Calculated properties

| formula | symmetry | case | method | density of states within about 0.4 eV of the Fermi energy [states/eV per atom] |
|---|---|---|---|---|
| Au3 Co2 Hf3 | P6̄2m | - | r2SCAN | 0.597 |
| Al1 Au1 Cu14 | Amm2 | neutral gold-on-copper antisite defect (Au_Cu) (site 2 of 7), 48 atoms/cell | r2SCAN+SOC | 0.296 |